According to DFT (LDA), NaSeO₂F (space group P2₁/m) (remark: doubtful: it includes the strain energy of another functional's geometry) has a formation energy of -1.48 eV per atom.